Computed values

| crystal | symmetry | system | theory | substitution energy [eV] |
|---|---|---|---|---|
| hexagonal NbWMo$_2$Se$_8$ | P$\bar{6}$m2 | S$_\text{Se}$ center (site 4 of 4), 1 of 24 replaced | rev-vdW-DF2 | -0.56 |
| cubic NiRu$_3$Al$_4$ | Im$\bar{3}$m | Co$_\text{Ni}$ center, 1 of 4 replaced | PET-OMat-S (machine-learned potential) | 0.46 |